Simulation summary

| formula | symmetry | case | theory | single-axis r.m.s. atomic displacement √⟨u²⟩ of Y at T = 298 K (r2SCAN meta-GGA) [angstrom] |
|---|---|---|---|---|
| tetragonal YAuGa₆ | P4/mmm, #123 | element: Y | r2SCAN, harmonic | 0.181 |